Computed values

Task: estimate the r2SCAN meta-GGA result for triclinic AgP8I (space group P-1).
Answer: average electron effective mass 0.44 m₀

Q: What does r2SCAN meta-GGA give for tetragonal SrPbMgS4 (space group I-4)?
A: The average electron effective mass is 0.94 m₀.

Q: What does r2SCAN meta-GGA give for trigonal TlLaTeO6 (space group P312)?
A: The average electron effective mass is 0.51 m₀.

Q: What does r2SCAN meta-GGA give for cubic CsSnI3 (space group Pm-3m)?
A: The average electron effective mass is 0.21 m₀.

Task: estimate the r2SCAN meta-GGA result for monoclinic RbTlBi2S4 (space group P2/m).
Answer: average electron effective mass 0.26 m₀

Task: estimate the r2SCAN meta-GGA result for monoclinic SnWO4 (space group C2/c).
Answer: average electron effective mass 1.27 m₀

Task: estimate the r2SCAN meta-GGA result for tetragonal BaGeN2 (space group I-42d).
Answer: average electron effective mass 1.03 m₀

Task: estimate the r2SCAN meta-GGA result for orthorhombic PtSnS (space group Pca2_1).
Answer: average electron effective mass 0.24 m₀